First-principles data

Within r2SCAN, Ru-99 Moessbauer spectrometry of GaZrRu$_{2}$ [P4/mmm] is found to have a Ru isomer shift δ (vs. Ru metal) of -0.37 mm/s, a Ru quadrupole interaction eQV_zz of -0.37 mm/s, a V$_{zz}$(Ru) of -4.75 ×10²¹ V/m² and a η of the EFG at Ru of 0.00. Within r²SCAN+rVV10, Cu$_{2}$SeBr$_{3}$ [C2/m] is found to have a density of states at the Fermi level of 0.43 per eV per atom.